- SrPt2Ge2 [P4/nmm]: r2SCAN width of the hyperbolic range of photon energy 0.00 eV, chroma C* 13, lightness L* 82, redness a* 1, yellowness b* 13, least plasma energy over polarisations 2.83 eV
- rhombohedral Hg2CuSe [R-3m, no. 166]: r2SCAN+rVV10 width of the hyperbolic range of photon energy 1.20 eV, chroma C* 4, lightness L* 66, redness a* -4, yellowness b* -1, least plasma energy over polarisations 3.96 eV
- orthorhombic BiSb [Amm2, no. 38]: r2SCAN width of the hyperbolic range of photon energy 0.12 eV, chroma C* 5, lightness L* 88, redness a* 0.00, yellowness b* 5, least plasma energy over polarisations 3.85 eV
- Ca3MgHg4 [Im-3m]: r2SCAN width of the hyperbolic range of photon energy 0.00 eV, chroma C* 3, lightness L* 88, redness a* -1, yellowness b* 3, least plasma energy over polarisations 6.60 eV
- rhombohedral Ta2SiTe2 [R3m, no. 160]: r2SCAN+rVV10 width of the hyperbolic range of photon energy 0.10 eV, chroma C* 7, lightness L* 66, redness a* 7, yellowness b* 3, least plasma energy over polarisations 0.80 eV
- hexagonal GaCaGe [P63/mmc, no. 194]: r2SCAN width of the hyperbolic range of photon energy 0.00 eV, chroma C* 2, lightness L* 77, redness a* 1, yellowness b* 2, least plasma energy over polarisations 1.84 eV
- cubic Laves phase SrPd2 [Fd-3m]: r2SCAN width of the hyperbolic range of photon energy 0.00 eV, chroma C* 13, lightness L* 81, redness a* -5, yellowness b* 12, least plasma energy over polarisations 2.88 eV
- tetragonal Pd2BaSb2 [I4/mmm, no. 139]: r2SCAN width of the hyperbolic range of photon energy 0.00 eV, chroma C* 9, lightness L* 76, redness a* -5, yellowness b* 8, least plasma energy over polarisations 4.48 eV
- B19 PdTi: r2SCAN width of the hyperbolic range of photon energy 0.00 eV, chroma C* 2, lightness L* 75, redness a* 1, yellowness b* -1, least plasma energy over polarisations 3.80 eV
- orthorhombic Zn2CdCu2Ca [Cmmm, no. 65]: r2SCAN width of the hyperbolic range of photon energy 0.00 eV, chroma C* 18, lightness L* 88, redness a* -1, yellowness b* 18, least plasma energy over polarisations 5.65 eV
- orthorhombic PdSc3C4 [Immm, no. 71]: r2SCAN width of the hyperbolic range of photon energy 0.23 eV, chroma C* 12, lightness L* 73, redness a* -1, yellowness b* 12, least plasma energy over polarisations 1.84 eV
- orthorhombic Sn4InMg [Pmmm, no. 47]: r2SCAN width of the hyperbolic range of photon energy 0.00 eV, chroma C* 1, lightness L* 92, redness a* 0.00, yellowness b* -1, least plasma energy over polarisations 7.41 eV
- monoclinic Y6B7F6 [C2/m, no. 12]: r2SCAN+rVV10 width of the hyperbolic range of photon energy 0.25 eV, chroma C* 6, lightness L* 65, redness a* 3, yellowness b* 5, least plasma energy over polarisations 0.75 eV
- orthorhombic Be2W3B2 [Imm2, no. 44]: r2SCAN width of the hyperbolic range of photon energy 0.00 eV, chroma C* 5, lightness L* 76, redness a* 1, yellowness b* 5, least plasma energy over polarisations 4.17 eV
- hexagonal Hg2Hf3B4 [P-6m2, no. 187]: r2SCAN+rVV10 width of the hyperbolic range of photon energy 0.00 eV, chroma C* 3, lightness L* 78, redness a* 0.00, yellowness b* 3, least plasma energy over polarisations 1.61 eV
- tetragonal Pb2In2Ba [I4/mmm, no. 139]: r2SCAN width of the hyperbolic range of photon energy 0.00 eV, chroma C* 1, lightness L* 82, redness a* 0.00, yellowness b* -1, least plasma energy over polarisations 4.07 eV
- orthorhombic SnGa3Mg5 [Amm2, no. 38]: r2SCAN width of the hyperbolic range of photon energy 0.00 eV, chroma C* 3, lightness L* 87, redness a* 1, yellowness b* -2, least plasma energy over polarisations 4.08 eV
- hexagonal TiTe [P63/mmc, no. 194]: r2SCAN+rVV10 width of the hyperbolic range of photon energy 0.00 eV, chroma C* 2, lightness L* 65, redness a* 1, yellowness b* 2, least plasma energy over polarisations 1.56 eV
- trigonal Sn4Sb5Te3 [P-3m1, no. 164]: r2SCAN+rVV10 width of the hyperbolic range of photon energy 0.00 eV, chroma C* 1, lightness L* 93, redness a* 0.00, yellowness b* 1, least plasma energy over polarisations 3.87 eV
- BaAl2 [Fd-3m]: r2SCAN width of the hyperbolic range of photon energy 0.00 eV, chroma C* 3, lightness L* 80, redness a* 3, yellowness b* -2, least plasma energy over polarisations 4.88 eV
- cubic IrMg2Li [Fm-3m, no. 225]: r2SCAN width of the hyperbolic range of photon energy 0.00 eV, chroma C* 4, lightness L* 84, redness a* 1, yellowness b* 4, least plasma energy over polarisations 5.73 eV
- hexagonal Zr3N2S [P63/mmc, no. 194]: r2SCAN+rVV10 width of the hyperbolic range of photon energy 0.00 eV, chroma C* 6, lightness L* 89, redness a* -3, yellowness b* 6, least plasma energy over polarisations 3.17 eV
- Ti3N3IF2 [Pmmm]: r2SCAN width of the hyperbolic range of photon energy 0.93 eV, chroma C* 9, lightness L* 64, redness a* 7, yellowness b* 5, least plasma energy over polarisations 0.05 eV
- SrCu4P2 [R-3m]: r2SCAN width of the hyperbolic range of photon energy 0.00 eV, chroma C* 1, lightness L* 73, redness a* -1, yellowness b* 1, least plasma energy over polarisations 2.60 eV